First-principles data

Task: estimate the r2SCAN result for KAl(BH$_4$)$_4$ [Fddd, No. 70].
Answer: gap slope with pressure -191 meV/GPa, calculated gap slope with log volume 1.89 eV, calculated least direct gap slope with log volume 1.64 eV and hydrostatic bulk modulus 9.9 GPa

Task: estimate the r2SCAN result for Fe3Ir13 [Amm2].
Answer: elastic constant (C44) 234 GPa, elastic constant (C55) 232 GPa and elastic constant (C66) 229 GPa

Task: estimate the r2SCAN+rVV10 result for Bi$_3$SbSe$_3$ [P2$_1$/m, No. 11].
Answer: volume 32.0 Å³/atom

Q: What does r2SCAN give for WFe$_5$Al$_2$ [I4/mmm, No. 139]?
A: The elastic constant (C11) is 253 GPa, the elastic constant (C12) is 9.9 GPa, the elastic constant (C13) is 130 GPa, the elastic constant (C33) is 210 GPa, the elastic constant (C44) is 121 GPa and the elastic constant (C66) is 27.2 GPa.

Q: What does r2SCAN shifted to the HSE06 gap give for Sr(BF$_4$)Br [Pmn2$_1$, No. 31]?
A: The refractive index at 589 nm (along a) is 1.63, the refractive index at 589 nm (along b) is 1.61 and the refractive index at 589 nm (along c) is 1.61.

Q: What does r2SCAN give for Hf$_2$RhIrGe$_2$ [Pmc2$_1$, No. 26]?
A: The interband ε2 (0.5 eV) is 22, the interband ε2 (0.75 eV) is 13, the interband ε2 (1 eV) is 13, the interband ε2 (1.25 eV) is 29, the interband ε2 (1.5 eV) is 24 and the interband ε2 (2 eV) is 22.

Task: estimate the r2SCAN result for Ag$_3$RuO$_4$ [P$\bar{1}$, No. 2].
Answer: net moment 0.00 μB/atom

Task: estimate the r2SCAN result for GdAlCO [R$\bar{3}$m, No. 166].
Answer: net moment 0.88 μB/atom

Q: What does r2SCAN give for Hf$_2$FeZn [P4/mmm, No. 123]?
A: The unscreened plasma energy of free electrons is 3.83 eV, the least unscreened plasma energy over polarisations is 3.39 eV, the lowest plasmon is 15.65 eV, the sunlight absorbed by an opaque piece is 48 %, the daylight through a 10 nm film is 27 % and the width of hyperbolic range is 0.00 eV.

Q: What does r2SCAN+rVV10 give for cubic potassium hexabromostannate [Fm$\bar{3}$m, No. 225]?
A: The mean Bader charge (K) is 0.89 e, the mean Bader charge (Sn) is 1.80 e and the mean Bader charge (Br) is -0.60 e.

Q: What does r2SCAN give for Sr$_2$YBiO$_6$ [Pn$\bar{3}$, No. 201]?
A: The volume is 15.0 Å³/atom.

Task: estimate the r2SCAN+rVV10 result for Na3AcNp2Te6 [C2/m].
Answer: net moment 0.67 μB/atom

Q: What does r2SCAN give for CsTbP4O12 [P21]?
A: The mean Bader charge (Cs) is 0.93 e, the mean Bader charge (Tb) is 2.40 e, the mean Bader charge (P) is 3.87 e and the mean Bader charge (O) is -1.57 e.

Task: estimate the r2SCAN result for HfVCr$_4$ [F$\bar{4}$3m, No. 216].
Answer: volume 13.5 Å³/atom

Task: estimate the r2SCAN result for Y$_3$AsS$_6$ [Cmc2$_1$, No. 36].
Answer: mean electron mass 1.80 m_e

Task: estimate the r2SCAN result for Ca$_4$P$_6$O$_{19}$ [P$\bar{1}$, No. 2].
Answer: electron density of states mass 0.53 m_e, effective density of conduction states at 300 K 9.6e+18 per cm³, distance to the next conduction band 0.89 eV, hole mass 43 m_e, hole density of states mass 16 m_e and effective density of valence states at 300 K 1.6e+21 per cm³

Q: What does r2SCAN give for Er3Cu3Sb4 [I-43d] (remark: 4f levels left out)?
A: The gap slope with pressure is -0.7 meV/GPa, the calculated gap slope with log volume is 0.06 eV, the calculated least direct gap slope with log volume is -0.61 eV and the hydrostatic bulk modulus is 85.8 GPa.

Q: What does r2SCAN give for Hf6MnAs2 [P-62m]?
A: The states at Fermi level with spin-orbit coupling is 0.47 per eV per atom.

Q: What does r2SCAN give for BaAgAuZn2 [Imm2]?
A: The width of hyperbolic range is 0.00 eV and the mean interband ε2 from 800 to 2500 nm is 40.

Task: estimate the r2SCAN+rVV10 result for C13H15NO5S [P-1].
Answer: electrons per atom (filled shells, C 2p) 2.8, band centre from the valence band top (filled shells, C 2p) -4.98 eV, electrons per atom (filled shells, H 1s) 0.7, band centre from the valence band top (filled shells, H 1s) -5.21 eV, electrons per atom (filled shells, O 2p) 4.5 and band centre from the valence band top (filled shells, O 2p) -3.77 eV

Task: estimate the r2SCAN result for Sc$_2$Ru$_2$Al [Immm, No. 71].
Answer: quadrupole coupling size (Ru) 126 MHz, highest NQR line (Ru) 36.6 MHz, field gradient Vzz (Al) 4.75 ×10²¹ V/m², field gradient's asymmetry (Al) 0.58, quadrupole coupling size (Al) 16.8 MHz and highest NQR line (Al) 4.78 MHz

Task: estimate the r2SCAN+rVV10 result for RbLiMgBr$_4$ [P2$_1$/m, No. 11].
Answer: mean electron mass 0.37 m_e

Task: estimate the r2SCAN result for Mg3BeAl8O16 [P63mc].
Answer: hole mass (in the ab plane) 4.3 m_e

Q: What does r2SCAN give for Sr$_3$ZnGe$_2$ [Pnma, No. 62]?
A: The calculated band gap is 0.00 eV.

Task: estimate the r2SCAN + SOC result for C$_{20}$H$_{13}$Br$_2$P [P$\bar{1}$, No. 2].
Answer: valence spin splitting 0.00 meV, valence spin splitting coefficient α 0.00 eV Å, conduction spin splitting 0.00 meV and conduction spin splitting coefficient α 0.00 eV Å

Q: What does r2SCAN give for YSc3C2Se2 [P3m1]?
A: The interband onset is 0.77 eV, the sunlight absorbed by an opaque piece is 63 %, the daylight through a 10 nm film is 34 %, the width of hyperbolic range is 0.00 eV and the mean interband ε2 from 800 to 2500 nm is 3.7.

Q: What does r2SCAN give for Pt3Zn7 [C2/m]?
A: The elastic constant (C46) is 3.2 GPa.

Task: estimate the r2SCAN result for Co3Ni12Rh [P4/mmm].
Answer: volume 10.9 Å³/atom

Q: What does r2SCAN+rVV10 shifted to the HSE06 gap give for BaSrCdSbP [Cmc2$_1$, No. 36]?
A: The calculated onset above band gap is 0.33 eV, the onset of direct absorption at 10 per μm is 2.26 eV, the direct absorption at 589 nm is 8.2 per μm and the efficiency of an ideal solar cell 0.5 μm thick by direct absorption is 23.4 %.

Q: What does HSE06 give for RbCoVCl$_6$ [C2, No. 5]?
A: The calculated band gap is 2.95 eV.

Task: estimate the r2SCAN+rVV10 result for ZnInAlTe$_2$Se$_2$ [P1, No. 1].
Answer: mean Bader basin volume (Zn) 15.9 Å³, mean Bader basin volume (In) 22.3 Å³, mean Bader basin volume (Al) 7.4 Å³, mean Bader basin volume (Te) 41.8 Å³ and mean Bader basin volume (Se) 35.0 Å³

Q: What does r2SCAN+U shifted to the HSE06 gap give for Cu$_2$FeGaO$_4$ [P$\bar{3}$m1, No. 164]?
A: The calculated onset above band gap is 0.14 eV, the onset of direct absorption at 10 per μm is 2.13 eV, the direct absorption at 589 nm is 6.9 per μm and the efficiency of an ideal solar cell 0.5 μm thick by direct absorption is 21.5 %.